Computed values

Calculations on the reaction Ni(CH2CCH2)* → Ni* + CH2CCH2* on Si-terminated NiSi2(111) with rev-vdW-DF2 (remark: this method missed its lab check; the saddle has no imaginary mode on a rigid slab) yield an activation barrier from the adsorbed reactant of 0.27 eV.

Calculations on an O atom (bonded to 1 In and 2 Ga; 2.91 Å from the defect) at an O vacancy holding one H (charge -1; as H on metal; the missing O was bonded to 4 In; nearest metals Ga at 1.6 Å, In at 2.2 Å, In at 2.3 Å, In at 2.6 Å and In at 3.7 Å) in amorphous In-Ga oxide (In:Ga = 3:1) with LAK on r2SCAN geometries (remark: such values missed their lab check; a learned potential made the glass; it may ionize in a larger cell; metals trap two of the electrons, and in HSE06 such forms are almost never as stable as charge +1) yield a quadrupole coupling C_Q of ¹⁷O of 4.24 MHz.